crystal; symmetry; system; functional; result
Ti6Ru7Al16; Fm-3m; neutral Ru vacancy (site 2 of 2), 29-atom cell; DFT-PBEsol; electronic DOS in a window of about ±0.4 eV centered on the Fermi energy 0.712 states/eV per atom
Mg12S10TeSe; C2; -; DFT-PBEsol; calculated VBM–CBM gap 2.52 eV
RbSnCl₂I; P2₁/m; -; DFT-HSE06; V/N 39.1 Å³/atom
Y₃TiGa₁₂; P4/mmm; neutral interstitial gallium, 32-atom cell; DFT (LDA); electronic DOS in a window of about ±0.4 eV centered on the Fermi energy 0.405 states/eV per atom
Ti2GaC; R-3m; neutral C-on-Ga antisite, 64-atom cell; DFT-PBEsol; electronic DOS in a window of about ±0.4 eV centered on the Fermi energy 0.413 states/eV per atom
Hf₂ZrIrAu₂Al₃; Amm2; neutral antisite hafnium on the aluminum sublattice (site 2 of 2), 36-atom cell; DFT-r2SCAN; electronic DOS in a window of about ±0.4 eV centered on the Fermi energy 0.450 states/eV per atom
AgCuAlGaSe₄; Pm; -; PET-MAD-S 1.6 (machine-learned potential); V/N 23.2 Å³/atom
L10 TiAl; -; silver-on-titanium substitution, 1 in 16; DFT-r2SCAN; electronic DOS in a window of about ±0.4 eV centered on the Fermi energy 0.787 states/eV per atom